Computed values

tetragonal CoBeCl₄ (I-4, #82) by r²SCAN+U => volume 24 Å³/atom
double perovskite NbScBa₂O₆, temperature: 300 by Boltzmann equation in PET-MAD, on a structure that the potential relaxed and DFT didn't => mean lattice thermal conductivity at 300 K by the Boltzmann equation in a learned potential 7.23 W/(m K), lattice thermal conductivity in its best direction at 300 K by the Boltzmann equation in a learned potential 7.23 W/(m K), lattice thermal conductivity in its worst direction at 300 K by the Boltzmann equation in a learned potential 7.23 W/(m K), ratio of the best direction's lattice thermal conductivity to the worst's at 300 K by the Boltzmann equation in a learned potential 1.00, mean lattice thermal conductivity with one isotope of each element at 300 K by the Boltzmann equation in a learned potential 7.25 W/(m K), mean width of the phonons, as a share of their frequency, at 300 K by the Boltzmann equation in a learned potential 2.2 %
rhombohedral CrCoAgS₃ (R3m, #160) by r2SCAN => density 4.56 g/cm³, cohesive energy 3.97 eV/atom
monoclinic PdMnK₂Cl₆ (P2₁/c, #14) by r²SCAN+U => density 3.07 g/cm³